First-principles data

crystal	symmetry	system	method	remark	result
CoO	P63mc	(10-10) surface, 9.3 Å film	PBEsol	not the ground state	⟨dNN⟩ 1.862 angstrom; vertical distance between the film's topmost and bottommost nuclei 8.608 angstrom; minimum nearest-neighbour distance 1.827 angstrom
PrZnSbO	P4/nmm	neutral O vacancy, 32-atom cell	PBEsol	doubtful: the cell's symmetry or starting geometry may have kept it from a lower structure	highest spin magnetic moment among all atomic sites 1.992 Bohr magnetons